Simulation summary

GGA-PBEsol predicts that Fr₂KGaCl₆ (francium potassium gallium chloride) in Fm3̄m has a computed smallest direct gap of 3.378 eV.